Computed values

formula  system  method  remark  core-level C 1s binding-energy shift (relative to C bonded to 3 H and C in gaseous hexyne) [eV]  initial-state part of the C 1s shift (relative to C bonded to 3 H and C in gaseous hexyne) [eV]  final-state (screening) part of the C 1s shift (relative to C bonded to 3 H and C in gaseous hexyne) [eV]
amorphous SiO2 with 4.1 OH groups/nm²  C atom (in a molecule with no bond to the surface; bonded to 3 H and C; one of 2 alike) of intact adsorbed 3-hexyne, coverage 0.69 per nm²  r²SCAN ΔSCF on r²SCAN+rVV10 geometries  not checked against measurements; one small patch, and a learned potential made the glass; the surface is metastable, as it has a lower form  -0.32  0.43  -0.75